Calculated properties

According to HSE06, a neutral tin-on-silicon antisite defect (site 5 of 12) in monoclinic Sn3GeSi12 [Cm] (supercell size: 32 atoms) has a mean density of states in a window of roughly ±0.4 eV centred on E_F of 0.065 states/eV per atom.
According to LDA, a lead-for-tin substitution in hexagonal ZrRhSn [P-62c] (substitution level 1/12) has a mean density of states in a window of roughly ±0.4 eV centred on E_F of 0.430 states/eV per atom.
According to r2SCAN, orthorhombic NiCu5Al2 [Fddd] has a mean density of states in a window of roughly ±0.4 eV centred on E_F of 0.359 states/eV per atom.
At the LDA level, a bismuth-for-titanium substitution in monoclinic ZrTiSe4 [P2/m] (substitution level 1/4) shows a mean density of states in a window of roughly ±0.4 eV centred on E_F of 0.267 states/eV per atom.
According to r2SCAN, a neutral Ru vacancy (14-fold site) in Ru3GeSi2 [P4/mmm] (24-atom cell) has a mean density of states in a window of roughly ±0.4 eV centred on E_F of 0.259 states/eV per atom.
At the MS0 level, a tin-for-gallium substitution in hexagonal Mg2Cu3Ga [P63/mmc] (doped with 25% tin) (remark: doubtful) shows a mean density of states in a window of roughly ±0.4 eV centred on E_F of 0.275 states/eV per atom.
According to r²SCAN+SOC, orthorhombic Sr2Cu4ZnSi3 [C222] has a mean density of states in a window of roughly ±0.4 eV centred on E_F of 0.378 states/eV per atom.
At the OFR2 level, tetragonal Ca3HfPd4 [P4/mmm] (remark: doubtful) shows a mean density of states in a window of roughly ±0.4 eV centred on E_F of 0.501 states/eV per atom.